First-principles data

## BCo₂Fe (Pna2₁)
r2SCAN results
average distance between Co and its 2 nearest neighbours: 2.054 Å